Simulation summary

diamond cubic silicon (#227), tungsten interstitial (W(i)), lowest-energy configuration for each charge state by r2SCAN => elastic dipole P at charge 0, with P_ij = P δ_ij (positive for expansion of the host) 1.4 eV
B2 ruthenium aluminide, ruthenium-site beryllium (Be(Ru)) by r2SCAN (remark: not checked against measurements) => principal value of the isotropic elastic dipole tensor, P (positive = expansive) -2.0 eV
B1 magnesium oxide, oxygen-site fluorine (F(O)), lowest-energy configuration for each charge state by DD-r2SCAN (remark: not checked against measurements) => triply degenerate eigenvalue of the elastic dipole tensor (q = +1, E_F = E_v, > 0 for dilatation of the crystal) 1.9 eV